Calculations on the reaction Cl* + SiMe3(NMe2) → NMe2* + SiMe3Cl (SiMe3(NMe2) = (dimethylamino)trimethylsilane) on Cl-terminated Si(100)-(2×1), one Cl per surface dimer atom (1.18 nm² cell) with r2SCAN+rVV10 yield a Si-Cl distance at the transition state (a bond that the reaction forms) of 2.33 Å, a N-Si distance at the transition state (a bond that the reaction forms) of 1.85 Å, a Cl-Si distance at the transition state (a bond that the reaction breaks) of 2.92 Å, a Si-N distance at the transition state (a bond that the reaction breaks) of 2.32 Å, a lower bound on the transition state's imaginary frequency of 124 cm-1 and a zero-point correction to the transition-state energy (relative to the separated reactants) of 0.12 eV.
With r2SCAN+rVV10, we obtain for the etch step (*O)3SiF + HCl(g) + NH3(g) → (*O)2SiClF + *OH + NH3(g) (HCl breaking the Si-O back bond, with NH3 as the proton's relay) on (101)-oriented α-cristobalite SiO2 with 4.9 single surface silanol groups per square nanometer (1.63 nm² cell) (remark: the saddle covers only a later part of the step) a Si-Cl distance at the transition state (a bond that the reaction forms) of 2.12 Å, a N-H distance at the transition state (a bond that the reaction forms) of 1.02 Å, a O-H distance at the transition state (a bond that the reaction forms) of 1.05 Å, a Cl-H distance at the transition state (a bond that the reaction breaks) of 3.75 Å, a N-H distance at the transition state (a bond that the reaction breaks) of 1.59 Å and a Si-O distance at the transition state (a bond that the reaction breaks) of 2.29 Å.